Q: What does DFT (r2SCAN) give for the (011) surface of urusovite CuAlO(AsO4)?
A: The surface energy γ is 0.83 J/m2.

Task: estimate the DFT-PBEsol result for Zr6Ni2N [C2/m].
Answer: cell volume per atom 17.4 A^3/atom

Q: What does DFT-PBEsol give for Sc3As2S [Immm]?
A: The formation energy is -1.64 eV atom⁻¹.

Q: What does DFT (r2SCAN) give for TiCuAl [Amm2]?
A: The density is 5.28 g/cm^3, the energy relative to competing phases is 35 meV per atom, the cohesive energy (E_coh) is 4.42 eV atom⁻¹ and the density of states at the Fermi level is 0.43 per eV per atom.

Q: What does the Bethe-Salpeter equation (on r²SCAN's bands) give for PbTi4(PO4)6 [R-3] (gap: HSE06)?
A: The Bethe-Salpeter binding energy E_b of the first singlet exciton is 1.261 eV, the E(first bright exciton) − E(S_1) is 0.000 meV, the offset above S_1 of the lowest singlet exciton that is not optically dark is 0.000 meV, the first bright exciton's total oscillator strength is 0.12 per nm³, the polarization-maximized oscillator strength of the lowest bright excitonic transition is 0.3 per nm³ and the singlet–triplet energy gap ΔE_ST is 132.0 meV.

Q: What does DFT (r2SCAN) give for Sc16Ge15MoO56 [C2/m]?
A: The formation energy is -2.76 eV atom⁻¹.

Q: What does DFT (r2SCAN) give for the (100) surface of Nd2Co3Al9 [Cmcm] (no spin)?
A: The work function Φ is 3.72 eV.

Q: What does r²SCAN+D4 give for Ac3N2 [Fddd]?
A: The net magnetization is 0.16 μB/atom.

Q: What does DFT (r2SCAN) give for Sr2CuO2Cl [R-3m]?
A: The formation energy is -2.39 eV atom⁻¹.

Task: estimate the DFT (r2SCAN) result for Zr2ZnN [Cmcm].
Answer: elongation of the Wulff shape 1.05, equilibrium crystal shape (ECS) flatness 1.08, fraction of the Wulff shape covered by the predominant {hkl} family 33 %, surface energy weighted by Wulff facet area fractions 1.77 J/m2, formation energy of a 5 nm nanoparticle -0.926 eV atom⁻¹ and ECS sphericity 0.92

Task: estimate the hybrid DFT (HSE06) result for AgGeSiP3 [Cm].
Answer: computed smallest valence-to-conduction band separation at the same k-point 0.41 eV, computed E_gap with SO coupling 0.33 eV, density 4.15 g/cm^3 and energy relative to competing phases 32 meV per atom

Q: What does r²SCAN+rVV10 give for LiZn2GaSe4 [I-42m]?
A: The bulk modulus K is 54 GPa.

Task: estimate the r²SCANh result for diamond-cubic Ge.
Answer: computed smallest valence-to-conduction band separation at the same k-point 0.89 eV, density 5.33 g/cm^3 and energy relative to competing phases -2 meV per atom
In the lab, it shows a density of 5.323 g/cm³ (cubic, 298 K).

Task: estimate the HSE06, as a correction to r²SCAN+rVV10 result for the (110) surface of Mg3CdSe4 [P-43m].
Answer: ionization potential from the HSE06 hybrid functional 6.77 eV and EA (HSE06) 3.74 eV

Q: What does r²SCAN, against HSE06's band edges give for Cd_Bi in Bi2Al4O9 [Pbam]?
A: The acceptor level above the VBM is 1.08 eV and the distance of the deepest charge transition level from the closer band edge is 1.08 eV.

Task: estimate the DFT (r2SCAN) result for Ac3Ag3Bi4 [I-43d].
Answer: formation energy -0.77 eV atom⁻¹

Task: estimate the DFT (r2SCAN) result for the ullmannite-type BiIrSe(110) surface.
Answer: surface energy γ 1.16 J/m2

Task: estimate the band alignment in G0W0 (on r²SCAN's bands) result for the (100) surface of Y3Sn6N11 [P4bm] (atoms: as cut).
Answer: quasiparticle ionisation energy (IE) from G_0W_0 5.75 eV and electron affinity χ at the G_0W_0 level 3.69 eV

Task: estimate the DFT (r2SCAN) result for the TaGa(150) surface [Cmcm].
Answer: work function Φ 3.94 eV

Task: estimate the DFT (r2SCAN) result for CrFeSb4 [P2/m].
Answer: cell volume per atom 22.0 A^3/atom

Task: estimate the hybrid DFT (HSE06) result for Ba15Zr4Ti12GeO48 [Cm].
Answer: computed E_gap with SO coupling 3.24 eV, density 5.97 g/cm^3 and energy relative to competing phases 20 meV per atom

Q: What does r²SCAN+U give for the V3O5(01-2) surface [P-1]?
A: The energy of adsorption E_ad of H bound to an anion is -0.73 eV.

Task: estimate the r²SCAN+rVV10 result for Au(SeO3)Br [P-1].
Answer: density 6.12 g/cm^3, energy relative to competing phases -9 meV per atom and cohesive energy (E_coh) 3.25 eV atom⁻¹

Task: estimate the r²SCAN with independent particles and HSE06's gap, at long wavelengths result for Sc4Ti3O12 [P-1] (gap: HSE06, wavelength: 589, thickness: 500).
Answer: n(0) (IPA) 2.19 and zero-frequency birefringence at the independent-particle level 0.073